Simulation summary

(111) PdInSn surface (F-43m) by RPBE (remark: on the In side of (111), C next to In, H to Pd) -> dissociative chemisorption energy of CH4 with fragments on neighbouring sites at the RPBE level 1.30 eV